NaMgCuF6 (P312) by r²SCAN+SOC → total magnetic moment per atom 0.22 μB/atom
B19 TiAu, +0.5% (001) biaxial strain by rVV10 → total magnetic moment per atom 0.45 μB/atom
HfV2S2Se3Te (Cm) by r²SCAN+D3(BJ) → total magnetic moment per atom 0.26 μB/atom
gold nickel oxide AuNiO2 (P6_3/mmc, No. 194) by HSE12s → total magnetic moment per atom 0.38 μB/atom
cubic SrRuO3 by TM → total magnetic moment per atom 0.41 μB/atom; vs experimental value: SrRuO3 (perovskite): saturation moment per atom 0.32 μB (approximate, ground state)
Ti-Ir-Co-In compound TiIrCoIn (F-43m, No. 216) by r²SCAN → total magnetic moment per atom 0.26 μB/atom
lanthanum gallium iron oxide La6GaFeO2 (Fm-3m, No. 225) by r²SCAN (remark: not the ground state) → total magnetic moment per atom 0.33 μB/atom
lead nickel tin oxide PbNi2Sn2O7 (I4/mmm, No. 139) by HSE06 (remark: not the ground state) → total magnetic moment per atom 0.33 μB/atom
gold chromium indium oxide Au2CrInO4 (C2/m, No. 12) by PBEsol (remark: not the ground state) → total magnetic moment per atom 0.00 μB/atom
Mo-Ni-Sn compound MoNiSn (P6_3/mmc, No. 194), in the unit cell of NbNiSn by HSE06 → total magnetic moment per atom 0.51 μB/atom
titanium nitride TiN (P-6m2, No. 187) by MS-B86bl (remark: doubtful) → total magnetic moment per atom 0.37 μB/atom
Sc-Co-Ni compound Sc5Co4Ni (P4/mmm, No. 123) by HSE06 → total magnetic moment per atom 0.14 μB/atom
Mg-Sc-Co compound MgSc3Co2 (P4/mmm, No. 123) by PBEsol → total magnetic moment per atom 0.15 μB/atom
GeCu2O4 (C2/c, No. 15), -1.2% uniaxial deformation along [100] by PBEsol → total magnetic moment per atom 0.00 μB/atom
Ti-Mn-Au compound TiMnAu4 (C2/m, No. 12) by PBEsol → total magnetic moment per atom 0.71 μB/atom
Fe2Co3Pd (P4mm) by r²SCAN+rVV10 → total magnetic moment per atom 2.00 μB/atom